* B1 magnesium oxide, S_O defect, charge +1, spin 1/2, about D2h symmetry, nucleus: Mg with 5 O at 1.95 to 2.14 Å and 1 S at 2.31 Å, 2.31 Å from the atom with the most spin, mean of 2 alike: r2SCAN on HSE06 geometries (remark: the isotropic part lacks core polarization) isotropic ²⁵Mg hyperfine coupling a 1.63 MHz, axial ²⁵Mg hyperfine coupling b (A∥ = a + 2b) -0.03 MHz
* h-boron nitride [P6₃/mmc, no. 194], C_N-Mg_B complex, at the measured lattice, charge +1, spin 1/2, about Cs symmetry, nucleus: Mg with 3 N at 2.01 to 2.10 Å and 1 C at 2.10 Å, part of the defect, 2.01 Å from the atom with the most spin: DD-PBE0 on HSE06 geometries (remark: the isotropic part lacks core polarization) isotropic ²⁵Mg hyperfine coupling a 6.83 MHz, axial ²⁵Mg hyperfine coupling b (A∥ = a + 2b) -0.59 MHz
* diamond cubic silicon [Fd3̄m, no. 227], Mgᵢ defect, charge +1, spin 1/2, about Td symmetry, nucleus: Mg with 10 Si at 2.50 to 2.78 Å, part of the defect and with the most spin: DD-PBE0 on HSE06 geometries (remark: probably depends on the cell's size; sensitive to the k-mesh; the isotropic part lacks core polarization) isotropic ²⁵Mg hyperfine coupling a -91.7 MHz, axial ²⁵Mg hyperfine coupling b (A∥ = a + 2b) 0.00 MHz
* monoclinic hafnium oxide, Mg_Hf-Cuᵢ complex, charge +2, spin 1/2, about C1 symmetry, nucleus: Mg with 7 O at 2.02 to 2.44 Å and 1 Cu at 2.49 Å, part of the defect, 2.15 Å from the atom with the most spin: HSE06 (remark: the isotropic part lacks core polarization) isotropic ²⁵Mg hyperfine coupling a 2.06 MHz, axial ²⁵Mg hyperfine coupling b (A∥ = a + 2b) -0.31 MHz
* β-gallium oxide [C2/m, no. 12], Cl_O-Mg_Ga complex, charge +1, spin 1/2, on the O site with 3 Ga at a mean 1.91 Å and the Ga site with 6 O at a mean 2.00 Å, about C1 symmetry, nucleus: Mg with 5 O at 1.95 to 2.17 Å and 1 Cl at 2.40 Å, part of the defect, 2.17 Å from the atom with the most spin: PBEsol on HSE06 geometries (remark: the isotropic part lacks core polarization) isotropic ²⁵Mg hyperfine coupling a 1.63 MHz, axial ²⁵Mg hyperfine coupling b (A∥ = a + 2b) -0.14 MHz
* cubic diamond (carbon), Mg_C-O_C complex, charge -1, spin 1/2, about Cs symmetry, nucleus: Mg with 1 O at 1.75 Å and 10 C at 1.84 to 2.56 Å, part of the defect, 2.55 Å from the atom with the most spin: HSE06 (remark: the isotropic part lacks core polarization) isotropic ²⁵Mg hyperfine coupling a 1.48 MHz, axial ²⁵Mg hyperfine coupling b (A∥ = a + 2b) -0.38 MHz
* α-quartz silica [P3₂21, no. 154], Mg_Si-Cuᵢ complex, charge +2, spin 3/2, about C1 symmetry, nucleus: Mg with 4 O at 1.91 to 1.95 Å, part of the defect, 1.95 Å from the atom with the most spin: r2SCAN on HSE06 geometries (remark: the isotropic part lacks core polarization) isotropic ²⁵Mg hyperfine coupling a 2.76 MHz, axial ²⁵Mg hyperfine coupling b (A∥ = a + 2b) 0.05 MHz